Computed values

compound & system & method & remark & dopant or impurity segregation energy, bulk Si substitutional site as zero (negative if trapped) [eV] \\
\hline
B substituting for Si at the Σ5 (210)[001] symmetric tilt grain boundary in diamond-cubic Si & substituting on the most open Si site, charge -1, one solute atom per 0.99 nm² & r2SCAN & not checked against measurements; no finite-size charge correction & 0.16 \\